compound  case  theory  remark  result
a-SiO$_{2}$ (4.1 OH/nm²)  O atom (in a molecule with no bond to the surface; bonded to C; one of 2 alike) of intact adsorbed RuCpEt(CO)2, surface coverage 0.69 nm⁻²  r2SCAN ΔSCF on r2SCAN+rVV10 geometries  its lab check passed, but had no case like this; one small patch, and a learned potential made the glass; the surface is metastable, as it has a lower form  O 1s core-level binding energy (CLBE, from the surface's pre-adsorption vacuum level, aligned to one measured peak) 538.24 eV; O 1s relative binding energy (substrate line set to zero) 0.04 eV; initial-state contribution to the substrate-referenced oxygen 1s binding-energy shift 0.88 eV; final-state contribution to the O 1s core-level shift relative to the substrate peak -0.84 eV
hydroxylated α-Al2O3(0001), with 15.3 bridging OH per nm²  surface O atom (bonded to 2 Al, and to Ta of the adsorbate; level with the adsorbate-free surface's top heavy atom) beside the adsorbed product of the step O-H* + TaCl5 → O-TaCl4* + HCl, coverage 0.73 per nm²  HSE06 ΔSCF on r2SCAN+rVV10 geometries  its lab check passed, but had no case like this; the product may have lower forms  O 1s core-level binding energy (CLBE, from the surface's pre-adsorption vacuum level, aligned to one measured peak) 534.66 eV; O 1s relative binding energy (substrate line set to zero) 0.50 eV
bare Mo(110)  O atom (in C10H14CuO4; bonded to C, and to 2 Mo of the surface; O-C 1.45 Å, O-surface Mo 2.10 to 2.18 Å) of the adsorbed product of the step Cu(acac)2 → Cu(acac)* + acac*, coverage 0.89 per nm²  r2SCAN ΔSCF on r2SCAN+rVV10 geometries  its lab check passed, but had no case like this; the product may have lower forms  E$_{B}$(O 1s) (E$_{F}$ = 0, calibrated to one experimental line) 531.07 eV
hydroxylated monoclinic HfO2(-111), with 2.3 terminal OH and 2.3 bridging OH per nm²  O atom (in C3H5O2; bonded to C, and to Hf of the surface; one of 2 alike) of reacted EtCOOH (split into C3H5O2 (on Hf) and H (on O)), coverage 0.76 per nm²  PBEsol ΔSCF on r2SCAN+rVV10 geometries  its lab check passed, but had no case like this; other products may be lower  O 1s core-level binding energy (CLBE, from the surface's pre-adsorption vacuum level, aligned to one measured peak) 537.14 eV; O 1s relative binding energy (substrate line set to zero) 1.79 eV
W(110)/m-HfO$_{2}$(010)/W(110) (+5.6 O/nm²)  O atom (bonded to 4 Hf at 2.06 to 2.57 Å; 4.3 Å into the monoclinic HfO2(010) from the electrode's outer plane) in a stack  LAK ΔSCF on r2SCAN geometries  atoms' shifts narrowly missed their lab check; one small model of the interface; the oxide's binding energies are probably too high  E$_{B}$(O 1s) relative to E$_{F}$, calibrated to one measured peak 531.03 eV
clean (100) surface of TiN  O atom (bonded to Ti of the surface; one of 3 alike) of reacted O3 (split into 3 × O (on Ti)), surface coverage 0.86 nm⁻²  r2SCAN ΔSCF on r2SCAN+rVV10 geometries  its lab check passed, but had no case like this; other products may be lower  E$_{B}$(O 1s) (E$_{F}$ = 0, calibrated to one experimental line) 528.68 eV
O-precovered Ru(0001) (0.25 ML, hcp sites, 2×2)  O atom (in ClMoO2; bonded to Mo, and to Ru of the surface) of the adsorbed product of the step MoO2Cl2 → MoO2Cl* + Cl*, surface coverage 0.99 nm⁻²  r2SCAN ΔSCF on r2SCAN+rVV10 geometries  its lab check passed, but had no case like this; the product may have lower forms  E$_{B}$(O 1s) (E$_{F}$ = 0, calibrated to one experimental line) 530.13 eV
clean (110) surface of InP  O atom (bonded to P and 2 In of the surface) of reacted O3 (split into 3 × O (on In and P)), surface coverage 0.68 nm⁻²  PBEsol ΔSCF on r2SCAN+rVV10 geometries  its lab check passed, but had no case like this; other products may be lower  O 1s core-level binding energy (CLBE, from the surface's pre-adsorption vacuum level, aligned to one measured peak) 535.75 eV
Ir(111) with a quarter monolayer of O adsorbed at fcc hollows in a (2×2) pattern  O atom (in OH; bonded to H, and to Ir of the surface) of reacted EtCOOH (split into C3H5O (on Ir and O) and OH (on Ir)), surface coverage 0.98 nm⁻²  PBEsol ΔSCF on r2SCAN+rVV10 geometries  its lab check passed, but had no case like this; other products may be lower  E$_{B}$(O 1s) (E$_{F}$ = 0, calibrated to one experimental line) 529.80 eV
hydroxylated monoclinic ZrO$_{2}$ (-111) facet with 4.5 μ-OH groups per nm²  surface O atom (bonded to 2 H and Zr; donating an H bond to N; 0.7 Å above the adsorbate-free surface's top heavy atom) beside reacted benzotriazole (split into C6H4N3 (on Zr) and H (on O)), surface coverage 0.75 nm⁻²  HSE06 ΔSCF on r2SCAN+rVV10 geometries  its lab check passed, but had no case like this; other products may be lower  O 1s core-level binding energy (CLBE, from the surface's pre-adsorption vacuum level, aligned to one measured peak) 537.54 eV; O 1s relative binding energy (substrate line set to zero) 2.91 eV
(111)-oriented CoSi$_{2}$ with a bare surface ending in the atomic planes Si, Co, Si  O atom (bonded to C, and to Si and Co of the surface) of intact adsorbed HCHO, surface coverage 0.91 nm⁻²  RPBE ΔSCF on r2SCAN+rVV10 geometries  its lab check passed, but had no case like this  E$_{B}$(O 1s) (E$_{F}$ = 0, calibrated to one experimental line) 531.47 eV
hydroxylated MgO(111) substrate with 13.1 × 10¹⁴ bridging OH groups/cm²  surface O atom (bonded to 3 Mg, and to Hf of the adsorbate; 0.1 Å above the adsorbate-free surface's top heavy atom) beside the adsorbed product of the step O-H* + Hf(NMe2)4 → O-Hf(NMe2)3* + HNMe2, surface coverage 1.09 nm⁻²  HSE06 ΔSCF on r2SCAN+rVV10 geometries  its lab check passed, but had no case like this; the product may have lower forms  O 1s core-level binding energy (CLBE, from the surface's pre-adsorption vacuum level, aligned to one measured peak) 531.81 eV; O 1s relative binding energy (substrate line set to zero) -0.28 eV